Compound; Space group; System; Method; Remark; Result
elemental silver; Fm-3m, no. 225; exchange of a solute Mn atom with a neighboring Ag vacancy, jump distance 2.9 Å, fractional displacement (0, 0.5, 0.5); PBEsol + a wind-force scattering model; the same calculation in r2SCAN missed its lab check; wind effective charge–resistivity product K for current along the hop direction (negative if the atom is pushed with the electrons) -84 μΩ-cm
copper; Fm-3m, no. 225; exchange of a solute Co atom with a neighboring Cu vacancy, jump distance 2.53 Å, fractional displacement (0, 0.5, 0.5); PBEsol + a wind-force scattering model; "the same calculation in r2SCAN missed its lab check; the saddle point is unconfirmed; the functionals differ widely"; wind effective charge–resistivity product K for current along the hop direction (negative if the atom is pushed with the electrons) -461 μΩ-cm
RhSi; Pnma; jump of one host Rh atom into a neighboring Rh vacancy, 3.01 Å jump with fractional vector 0, -0.5, 0.4; LAK + a wind-force scattering model; "the same calculation in r2SCAN missed its lab check; may be far off, as the crystal has few carriers; its sign is often wrong in transition metals"; wind effective charge–resistivity product K for current along the hop direction (negative if the atom is pushed with the electrons) 32 μΩ-cm
Al5 W1; P6_322, no. 182; vacancy-mediated Al self-diffusion jump, migration path starting at Al on 2d and ending at Al on 6g, path vector 0a + -0.33b + 0.25c, length 2.74 Å; RPBE + a wind-force scattering model; "the same calculation in r2SCAN missed its lab check; the calculated sign isn't robust; its sign is often wrong in transition metals"; wind effective charge–resistivity product K for current along the hop direction (negative if the atom is pushed with the electrons) -2 μΩ-cm
Ru2 Si1; Pnma, no. 62; vacancy-mediated Si self-diffusion jump, jump distance 3.25 Å, fractional displacement (0.4, -0.5, 0.2); r²SCAN + a wind-force scattering model; "this method missed its lab check; its sign is often wrong in transition metals"; "wind effective charge–resistivity product K for current along the hop direction (negative if the atom is pushed with the electrons) 151 μΩ-cm; electron-wind parameter K (Z*w ρ) for I ∥ a, counted negative when the wind drives the atom along the electron flow 154 μΩ-cm; effective wind charge number times resistivity, K, current along the b axis (negative if the atom is pushed with the electrons) 106 μΩ-cm; electron-wind coefficient K = Z*_wind ρ for current along c (negative for a push along the electron flow) 231 μΩ-cm"
Al5Mo; R-3c; jump of one host Al atom into a neighboring Al vacancy, 2.71 Å jump with fractional vector 0.34, 0, 0.08, from the 12c Al site to the 18e Al site; RPBE + a wind-force scattering model; "the same calculation in r2SCAN missed its lab check; the calculated sign isn't robust; its sign is often wrong in transition metals"; wind effective charge–resistivity product K for current along the hop direction (negative if the atom is pushed with the electrons) -14 μΩ-cm
niobium metal; Im-3m, no. 229; exchange of a solute Co atom with a neighboring Nb vacancy, jump distance 2.86 Å, fractional displacement (0.5, 0.5, 0.5); RPBE + a wind-force scattering model; "the same calculation in r2SCAN missed its lab check; its sign is often wrong in transition metals"; wind effective charge–resistivity product K for current along the hop direction (negative if the atom is pushed with the electrons) 78 μΩ-cm
Al3Y; P63/mmc; jump of one host Al atom into a neighboring Al vacancy, 2.78 Å jump with fractional vector 0.14, -0.14, 0.5; PBEsol + a wind-force scattering model; "the same calculation in r2SCAN missed its lab check; its sign is often wrong in transition metals"; wind effective charge–resistivity product K for current along the hop direction (negative if the atom is pushed with the electrons) -179 μΩ-cm
lithium aluminide; Fd-3m, no. 227; vacancy-mediated Li self-diffusion jump, jump distance 2.75 Å, fractional displacement (-0.25, 0.25, 0.25); r²SCAN + a wind-force scattering model; "this method missed its lab check; may be far off, as the crystal has few carriers; the calculated sign isn't robust"; wind effective charge–resistivity product K for current along the hop direction (negative if the atom is pushed with the electrons) -28 μΩ-cm
Al3Hf; I4/mmm; jump of one host Al atom into a neighboring Al vacancy, 2.96 Å jump with fractional vector 0, -0.5, 0.25, from the 2b Al site to the 4d Al site, D022 structure; RPBE + a wind-force scattering model; "the same calculation in r2SCAN missed its lab check; the scattering model may not suit this case; its sign is often wrong in transition metals"; wind effective charge–resistivity product K for current along the hop direction (negative if the atom is pushed with the electrons) -280 μΩ-cm
molybdenum; Im-3m, no. 229; exchange of a solute Al atom with a neighboring Mo vacancy, jump distance 2.73 Å, fractional displacement (0.5, 0.5, 0.5); PBEsol + a wind-force scattering model; "the same calculation in r2SCAN missed its lab check; its sign is often wrong in transition metals"; wind effective charge–resistivity product K for current along the hop direction (negative if the atom is pushed with the electrons) 43 μΩ-cm
ruthenium metal; P6_3/mmc, no. 194; exchange of a solute Ge atom with a neighboring Ru vacancy, jump distance 2.64 Å, fractional displacement (0.33, 0.67, 0.5); RPBE + a wind-force scattering model; "the same calculation in r2SCAN missed its lab check; its sign is often wrong in transition metals"; wind effective charge–resistivity product K for current along the hop direction (negative if the atom is pushed with the electrons) 88 μΩ-cm
Ir; Fm-3m; jump of one solute Ta atom into a neighboring Ir vacancy, 2.72 Å jump with fractional vector 0, 0.5, 0.5; PBEsol + a wind-force scattering model; "the same calculation in r2SCAN missed its lab check; its sign is often wrong in transition metals"; wind effective charge–resistivity product K for current along the hop direction (negative if the atom is pushed with the electrons) 122 μΩ-cm
tantalum metal; Im-3m, no. 229; exchange of a solute Zn atom with a neighboring Ta vacancy, jump distance 2.86 Å, fractional displacement (0.5, 0.5, 0.5); LAK + a wind-force scattering model; "the same calculation in r2SCAN missed its lab check; its sign is often wrong in transition metals"; wind effective charge–resistivity product K for current along the hop direction (negative if the atom is pushed with the electrons) 47 μΩ-cm
Al1 Hf1; Cmcm, no. 63; vacancy-mediated Hf self-diffusion jump, jump distance 4.12 Å, fractional displacement (0, -0.33, 0.5); r²SCAN + a wind-force scattering model; "this method missed its lab check; its sign is often wrong in transition metals"; "wind effective charge–resistivity product K for current along the hop direction (negative if the atom is pushed with the electrons) -238 μΩ-cm; effective wind charge number times resistivity, K, current along the b axis (negative if the atom is pushed with the electrons) -280 μΩ-cm; electron-wind coefficient K = Z*_wind ρ for current along c (negative for a push along the electron flow) -123 μΩ-cm"
Al3 Cu2; P-3m1, no. 164; vacancy-mediated Cu self-diffusion jump, jump distance 4.14 Å, fractional displacement (0.33, 0.67, -0.68); PBEsol + a wind-force scattering model; "the same calculation in r2SCAN missed its lab check; the jump passes through an intermediate minimum"; wind effective charge–resistivity product K for current along the hop direction (negative if the atom is pushed with the electrons) -86 μΩ-cm
Al1 Au1; P2_1/m, no. 11; vacancy-mediated Al self-diffusion jump, Al(2e, NN Au at 2.61 Å) → equivalent site, 2.99 Å hop, fractional displacement (0.16, -0.5, 0.36), cell angle β = 92°; r²SCAN + a wind-force scattering model; this method missed its lab check; wind effective charge–resistivity product K for current along the hop direction (negative if the atom is pushed with the electrons) -68 μΩ-cm
tantalum disilicide; P6_222, no. 180; vacancy-mediated Si self-diffusion jump, jump distance 2.83 Å, fractional displacement (0.32, -0.37, 0); RPBE + a wind-force scattering model; "the same calculation in r2SCAN missed its lab check; the calculated sign isn't robust; its sign is often wrong in transition metals"; wind effective charge–resistivity product K for current along the hop direction (negative if the atom is pushed with the electrons) -22 μΩ-cm
titanium monosilicide; Pnma, no. 62; vacancy-mediated Ti self-diffusion jump, jump distance 3.23 Å, fractional displacement (0.15, 0.5, 0.5); PBEsol + a wind-force scattering model; "the same calculation in r2SCAN missed its lab check; may be far off, as the crystal has few carriers; its sign is often wrong in transition metals"; wind effective charge–resistivity product K for current along the hop direction (negative if the atom is pushed with the electrons) -128 μΩ-cm
pentatitanium trisilicide; P6_3/mcm, no. 193; vacancy-mediated Ti self-diffusion jump, 2.56 Å hop from the Ti 4d site to a symmetry-equivalent site, Δr = (0, 0, 0.5) in fractional coordinates; r²SCAN + a wind-force scattering model; "this method missed its lab check; may be far off, as the crystal has few carriers; not relaxed in its magnetic state; its sign is often wrong in transition metals"; wind effective charge–resistivity product K for current along the hop direction (negative if the atom is pushed with the electrons) -360 μΩ-cm
LuSi; Cmcm; jump of one host Lu atom into a neighboring Lu vacancy, 3.75 Å jump with fractional vector 0, 0, -1; RPBE + a wind-force scattering model; "the same calculation in r2SCAN missed its lab check; its sign is often wrong in transition metals"; wind effective charge–resistivity product K for current along the hop direction (negative if the atom is pushed with the electrons) -213 μΩ-cm
VSi2; P6222; jump of one host Si atom into a neighboring Si vacancy, 2.56 Å jump with fractional vector 0.33, 0.65, 0; PBEsol + a wind-force scattering model; "the same calculation in r2SCAN missed its lab check; the calculated sign isn't robust; its sign is often wrong in transition metals"; wind effective charge–resistivity product K for current along the hop direction (negative if the atom is pushed with the electrons) -12 μΩ-cm
Al1 Re2; I4/mmm, no. 139; vacancy-mediated Re self-diffusion jump, jump distance 2.98 Å, fractional displacement (-1, 0, 0); RPBE + a wind-force scattering model; "the same calculation in r2SCAN missed its lab check; its sign is often wrong in transition metals"; wind effective charge–resistivity product K for current along the hop direction (negative if the atom is pushed with the electrons) -157 μΩ-cm
W5Si3; I4/mcm; jump of one host Si atom into a neighboring Si vacancy, 2.47 Å jump with fractional vector 0, 0, -0.5, from the 4a Si site to an equivalent one; PBEsol + a wind-force scattering model; "the same calculation in r2SCAN missed its lab check; its sign is often wrong in transition metals"; wind effective charge–resistivity product K for current along the hop direction (negative if the atom is pushed with the electrons) 25 μΩ-cm